Calculated properties

Q: What does GGA-PBE give for CoSbO4(1 0 0) (space group No. 119) (5.9 Å film)?
A: The calculated bandgap energy is 0.0 eV.

Task: estimate the DFT-LDA result for a neutral N vacancy defect (VN) (site 4 of 4) in Mg2GeSiN4 (space group No. 7) (32-atom cell, from the pure elements).
Answer: energy of formation 4.7 eV

Q: What does GGA-PBE give for a substitutional Zn impurity at the Bi site (ZnBi) in a sheet of BiSbSe3 (1 in 7) (remark: doubtful)?
A: The workfunction is 5.5 eV.

Q: What does GGA-PBE give for SnSiO4(0 1 0) (space group No. 65) (13.0 Å film)?
A: The ionization potential (IP) is 7.3 eV.

Q: What does SevenNet-l3i5 (machine-learned potential) give for TaSiC2 (space group P63mc)?
A: The elastic tensor component C44 is 43.55 GPa, the Hill-averaged Poisson ratio is 0.337, the longitudinal sound speed in the polycrystalline material is 5.920 km s⁻¹, the transverse sound velocity vt of the polycrystalline aggregate is 2.937 km s⁻¹ and the Debye temperature from elastic constants is 423.4 K.

Task: estimate the MACE-MPA-0 (machine-learned potential) result for normal spinel MgAl2O4.
Answer: formation enthalpy -3.1 eV per atom
In the lab, it shows a formation enthalpy of -552.6 kcal/mol (spinel, 298.15 K, equilibrium).

Q: What does r²SCAN+rVV10 give for CoNiF4(0 1 0) (space group No. 65) (6.7 Å film) (remark: doubtful: it includes the strain energy of another functional's geometry)?
A: The E_surf is 0.5 J/m2.

Q: What does optB86b-vdW give for Ni2GeSi (space group No. 11)?
A: The N(E) within ~0.2 eV of EF is 0.286 states/eV per atom.